Calculated properties

rhombohedral Bi2Se3 (space group R-3m), interstitial Pd by hybrid DFT (HSE06) -> d_min(Pd–Se), q = +3 2.55 Å, d_min(Pd–Se), q = +2 2.68 Å, d_min(Pd–Se), q = +1 2.68 Å, d_min(Pd–Se), q = 0 2.55 Å